According to RPBE//r2SCAN+rVV10, the reaction Co(iPr-amd)2 → C16H33CoN4* + H* (by C-H scission, with the H going to the surface's N; Co(iPr-amd)2 = bis(N,N'-diisopropylacetamidinato)cobalt) on clean TiN(100) (in-plane cell area 1.78 nm²) (remark: not checked against measurements) has a reaction energy (from the separated reactants to the adsorbed products) of 2.61 eV.
At the optB88-vdW//r2SCAN+rVV10 level, the reaction MoCl5 → MoCl4* + Cl* at a full inhibitor layer of benzoic acid (bound by PhCOOH → C7H5O2* + ½ H2; 2.0 per nm²) on bare Mo(110) slab (in-plane cell area 1.54 nm²) (remark: not checked against measurements) shows a reaction energy (from the separated reactants to the adsorbed products) of -1.66 eV.
At the rev-vdW-DF2//r2SCAN+rVV10 level, the reaction Ru(tmm)(CO)3 → C7H5O3Ru* + H* (by C-H scission; Ru(tmm)(CO)3 = tricarbonyl(trimethylenemethane)ruthenium) at a full inhibitor layer of FC6H4NH2 (bound by FC6H4NH2 → C6H5NF* + ½ H2; 2.5 per nm²) on bare Ru(0001) slab (in-plane cell area 1.57 nm²) (remark: not checked against measurements) shows a reaction energy (from the separated reactants to the adsorbed products) of 0.42 eV.
According to HSE06-D3(BJ)//r2SCAN+rVV10, the reaction [C2H2N3]* + HfCl4 → Cl* + [C2H2N3]HfCl3* at a full inhibitor layer of 1,2,4-triazole (bound by triazole + OH* → C2H2N3* + H2O; 4.2 per nm²) on amorphous HfO2 with 6.7 OH per nm² (1.19 nm² cell) (remark: not checked against measurements; one patch of a glass that a learned potential made) has a reaction energy (from the separated reactants to the adsorbed products) of -1.64 eV.
According to optB88-vdW//r2SCAN+rVV10, the reaction Si-H* + Ru(tmm)(CO)3 → Si-Ru(CO)3(tmm·H)* (Ru(tmm)(CO)3 = tricarbonyl(trimethylenemethane)ruthenium) on (2×1)-reconstructed Si(100) with each dimer capped by one OH and one H (OH groups all on the same side of the row) (in-plane cell area 1.18 nm²) (remark: not checked against measurements) has a reaction energy (from the separated reactants to the adsorbed products) of -0.81 eV.
According to optB88-vdW//r2SCAN+rVV10, the reaction C8H10N* + H2O → PhNMe2 + OH* at a full inhibitor layer of N,N-dimethylaniline (bound by PhNMe2 → C8H10N* + ½ H2; 2.0 per nm²) on bare W(110) slab (in-plane cell area 1.48 nm²) (remark: r2SCAN+rVV10 missed its lab check on layers' densities and losses) has a reaction energy (from the separated reactants to the adsorbed products) of -0.30 eV, a reaction energy (from the separated reactants to the separated products) of 1.06 eV and a desorption energy of the gaseous product of 1.36 eV.
At the optB88-vdW//r2SCAN+rVV10 level, the reaction C4H10O3P* + H2O → BuPO3H2 + OH* at a full inhibitor layer of butylphosphonic acid (bound by BuPO3H2 → PC4H10O3* + ½ H2; 4.8 per nm²) on bare Pt(111) slab (in-plane cell area 1.67 nm²) (remark: r2SCAN+rVV10 missed its lab check on layers' densities and losses; other bonds change too) shows a reaction energy (from the separated reactants to the separated products) of 2.63 eV and a desorption energy of the gaseous product of 2.00 eV.
According to rev-vdW-DF2//r2SCAN+rVV10, the reaction O-H* + Hf(NEtMe)4 → O-Hf(NEtMe)3* + HNEtMe (Hf(NEtMe)4 = tetrakis(ethylmethylamido)hafnium) on hydroxylated SiO2(101) in the α-cristobalite phase with 4.9 single (Q³) silanol sites per nm² (in-plane cell area 1.63 nm²) (remark: not checked against measurements) has a reaction energy (from the separated reactants to the adsorbed products) of -2.35 eV, a reaction energy (from the separated reactants to the separated products) of -1.65 eV and a desorption energy of the gaseous product of 0.70 eV.
At the r2SCAN+rVV10 level, the reaction TiI4 → TiI3* + I* on bare Cu(111) slab (in-plane cell area 0.88 nm²) (remark: not checked against measurements) shows a reaction energy (from the separated reactants to the adsorbed products) of -3.08 eV.
At the optB88-vdW//r2SCAN+rVV10 level, the reaction [C2H5S2]* + Ru(tmm)(CO)3 → [C2H5S2]Ru(tmm)(CO)2* + CO (Ru(tmm)(CO)3 = tricarbonyl(trimethylenemethane)ruthenium) at a full inhibitor layer of 1,2-ethanedithiol (bound by ethanedithiol + NH2* → C2H5S2* + NH3; 3.4 per nm²), less one molecule per cell, on NH2/NH-terminated amorphous Si3N4 (4.3 NH2/nm², 4.3 NH/nm²) (in-plane cell area 1.16 nm²) (remark: not checked against measurements; its edge-sharing tetrahedra may be unusually reactive; one patch of a glass that a learned potential made; the reference layer relaxed to a lower form; the slab has a lower form) shows a reaction energy (from the separated reactants to the adsorbed products) of 0.16 eV and a reaction energy (from the separated reactants to the separated products) of 0.34 eV.
At the rev-vdW-DF2//r2SCAN+rVV10 level, the reaction O-H* + Hf(NEtMe)4 → O-Hf(NEtMe)3* + HNEtMe (Hf(NEtMe)4 = tetrakis(ethylmethylamido)hafnium) on OH-terminated disordered RuO2 layer on Ru(0001) at 3.8 OH/nm², modelling native ruthenium oxide (in-plane cell area 1.57 nm²) (remark: not checked against measurements; its electronic state is in doubt; one patch of a glass that a learned potential made) shows a reaction energy (from the separated reactants to the adsorbed products) of -2.69 eV, a reaction energy (from the separated reactants to the separated products) of -1.36 eV, a reaction energy (from the separated reactants to the separated products, with the surface annealed) of -1.69 eV and a desorption energy of the gaseous product of 1.33 eV.
At the ωB97M-V//r2SCAN+rVV10 level, the reaction [C6H5N]H* + Ru(EtCp)2 → [C6H5N]Ru(EtCp)* + EtCpH (Ru(EtCp)2 = bis(ethylcyclopentadienyl)ruthenium) at a full inhibitor layer of aniline (bound by aniline → C6H6N* + H*; 2.7 per nm²) on amorphous Al2O3 with no terminating surface groups (in-plane cell area 1.11 nm²) (remark: not checked against measurements; one patch of a glass that a learned potential made) shows a reaction energy (from the separated reactants to the adsorbed products) of 1.32 eV.
According to rev-vdW-DF2//r2SCAN+rVV10, the reaction O-[C6H11]* + Hf(NMe2)4 → O-Hf(NMe2)3* + [C6H11]NMe2 (Hf(NMe2)4 = tetrakis(dimethylamido)hafnium) at a full inhibitor layer of 3-hexyne (bound by hexyne + H* → C6H11*; 2.7 per nm²), less one molecule per cell, on a-MoO3 with 4.1 OH/nm² (Mo native oxide model) (in-plane cell area 1.46 nm²) (remark: not checked against measurements; one patch of a glass that a learned potential made) has a reaction energy (from the separated reactants to the adsorbed products) of -1.45 eV and a reaction energy (from the separated reactants to the separated products) of -1.05 eV.
According to r2SCAN+rVV10, the reaction MoOCl4 → MoOCl3* + Cl* (opening one of the surface's Si-Ge bonds) on OH/H-terminated Si0.5Ge0.5(100) (Si-OH and Ge-H on every dimer, alternating from side to side along the row) (in-plane cell area 1.22 nm²) (remark: not checked against measurements; one random arrangement of the alloy) has a reaction energy (from the separated reactants to the adsorbed products) of -1.57 eV.
At the r2SCAN+rVV10 level, the reaction O-H* + Ru(tmm)(CO)3 → O-Ru(CO)3(tmm·H)* (Ru(tmm)(CO)3 = tricarbonyl(trimethylenemethane)ruthenium) on GaN(0001) with 3/4 ML OH and 1/4 ML H2O on the top-layer Ga atoms (in-plane cell area 1.05 nm²) (remark: not checked against measurements; includes a surface proton's move; other bonds change too; the polar slab has an unscreened field; the slab has a lower form) shows a reaction energy (from the separated reactants to the adsorbed products, with the surface annealed) of -0.01 eV.
According to HSE06-D3(BJ)//r2SCAN+rVV10, the reaction O-H* + Hf(NEtMe)4 → O-Hf(NEtMe)3* + HNEtMe (Hf(NEtMe)4 = tetrakis(ethylmethylamido)hafnium) on 4H-SiC(0001), with one OH on each top Si atom (1.80 nm² cell) (remark: not checked against measurements; on the hexagonally stacked one of this polytype's two terraces) has a reaction energy (from the separated reactants to the separated products) of -1.54 eV and a reaction energy (from the separated reactants to the separated products, with the surface annealed) of -1.94 eV.
According to RPBE//r2SCAN+rVV10, the reaction RuCpEt(CO)2 → C9H9O2Ru* + H* (by C-H scission; RuCpEt(CO)2 = dicarbonyl(cyclopentadienyl)(ethyl)ruthenium) on bare Co(0001) slab (in-plane cell area 0.84 nm²) (remark: not checked against measurements) has a reaction energy (from the separated reactants to the adsorbed products) of 0.65 eV.